{"compound": "La2Te4O11", "space_group": "C2/c", "method": "r2SCAN", "effective mass of electrons [mₑ]": 2.30}
{"compound": "orthorhombic SrCa2SnH2", "space_group": "Cmcm", "method": "r2SCAN", "effective mass of electrons [mₑ]": 0.31}